DFT results

Crystal & Space group & Theory & Density of states within about 0.2 eV of the Fermi energy [states/eV per atom] \\
\hline
monoclinic PbGeSi & C2/m & hybrid DFT (HSE06) & 0.057 \\